Simulation summary

Q: What does HSE06 on r2SCAN geometries give for an In atom (bonded to 6 O at 2.11 to 2.32 Å) in In-Ga-Zn oxide (amorphous, 5:1:3 metal atomic ratio) (quenched structure 3, no defects) (remark: such values missed their lab check, which had only other elements; a learned potential made the glass)?
A: The quadrupole coupling C_Q of ¹¹⁵In is -177 MHz.

Task: estimate the r2SCAN+rVV10 result for a free-standing (001) film of 2 cation layers cut from polar orthorhombic (Pca21) Hf0.5Zr0.5O2 (polar axis c, Hf and Zr in alternate planes, with 2 H2O taken up on each face per 26 Å² cell) (remark: not checked against measurements; it may have no barrier to the lower form; only metastable).
Answer: mean bond length of O bound to 4 cations (at the polarization's positive face) 2.23 Å, mean Bader charge of O bound to 4 cations (at the polarization's positive face) -1.34 e, mean bond length of OH bound to 2 cations (at the polarization's positive face) 2.20 Å and mean Bader charge of OH bound to 2 cations (at the polarization's positive face) -0.70 e

Task: estimate the harmonic transition-state theory on optB88-vdW//rev-vdW-DF2 result for the reaction MoOBr4* → MoBr4* + O* on Mo/N-terminated β-Mo2N(001) (remark: the same calculation in rev-vdW-DF2 missed its lab check on barriers; the path may rise further; a much lower path may exist; only an estimate, as no saddle converged; further bonds break past the saddle).
Answer: log10 of the forward rate constant in s⁻¹ (200 °C) -2.0, log10 of the forward rate constant in s⁻¹ (300 °C) 0.6, log10 of the forward rate constant in s⁻¹ (400 °C) 2.4, log10 of the backward rate constant in s⁻¹ (300 °C, per site at unit coverages) -3.9 and log10 of the reaction probability per collision from the gas (300 °C) 0.0

Task: estimate the PBEsol on HSE06 geometries result for the complex formed by Si on the N site and an interstitial H atom in β-Si3N4 (charge +1, spin 1/2, on the N site with 3 Si at a mean 1.74 Å, about Cs symmetry, nucleus: Si with 3 N at 1.72 to 1.75 Å and 1 Si at 2.19 Å, 2.19 Å from the atom with the most spin, mean of 2 alike) (remark: this charge is never the stable one; the isotropic part lacks core polarization).
Answer: isotropic ²⁹Si hyperfine coupling a -22.5 MHz and axial ²⁹Si hyperfine coupling b (A∥ = a + 2b) -4.09 MHz

Task: estimate the HSE06 (partly with r2SCAN force constants) + T-matrix and Boltzmann transport result for Co on Al's site in alpha-Al2O3 (space group R-3c) (neutral, 1e20 defects/cm³, averaged over directions) (remark: the same calculation in r2SCAN missed its lab check).
Answer: lattice thermal conductivity at 300 K (free paths limited by boundaries to 20 nm) 12.3 W/(m K), lattice thermal conductivity at 300 K (free paths limited by boundaries to 100 nm) 20.3 W/(m K) and lattice thermal conductivity at 300 K (free paths limited by boundaries to 1000 nm) 29.7 W/(m K)

Q: What does HSE06 on r2SCAN+rVV10 geometries give for Y_Hf–V_O pair at the 180° (110) DW in polar o-phase HfO2 (Pca2_1) (with the tetragonal pattern reversed and the polar layers in register, charge +1, defect at (0, 0, 0) and (0.25, -0.25, 0.25) of the non-polar parent's cell, 3-fold O site, one defect per 73 Å² of wall, wall moving with oxygen crossing the cation plane) (remark: not checked against measurements; depends on the cell's width; an upper bound; uncorrected for its images' field, which can attract the wall)?
A: The barrier for the wall to step through the defect (easier direction) is 0.204 eV, the barrier for the wall to step through the defect (harder direction) is 1.306 eV, the highest overall climb for the wall to pass the defect (easier direction) is 1.478 eV and the highest overall climb for the wall to pass the defect (harder direction) is 1.479 eV.

Q: What does DFT-PBEsol give for the band of the antisymmetric N-H stretch of weakly hydrogen-bonded NH2 bonded to Al and Hf (one mode per cell) at the reacting site after the step N-H* + Hf(NMe2)4 → N-Hf(NMe2)3* + HNMe2 on AlN(10-10) with NH2 and H coadsorbed one per site on all first-layer Al and N atoms respectively (in-plane cell area of 0.9 nm²) (remark: not checked against measurements; the product may have lower forms; rough, from few k-points)?
A: The infrared intensity (per cell, summed over both in-plane directions) is 91 km/mol.

Task: estimate the DFT-r2SCAN result for an O atom (bonded to 1 In, 1 Ga and 1 Zn; 2.55 Å from the defect) at an O vacancy (charge +2; the missing O was bonded to 3 In and 1 Zn; nearest metals In at 2.4 Å, In at 2.4 Å, In at 2.4 Å, Zn at 2.9 Å and In at 3.2 Å) in In-Ga-Zn oxide (amorphous, 3:1:2 metal atomic ratio) (remark: not checked against measurements; a learned potential made the glass; without the cell's charged background, about 0.2 eV higher per unit of positive charge; with the core hole its sign may differ).
Answer: initial-state O 1s binding-energy shift (relative to its element's mean in the defect-free film) 0.23 eV and initial-state O 1s binding-energy shift (relative to the same atom without the defect) 0.21 eV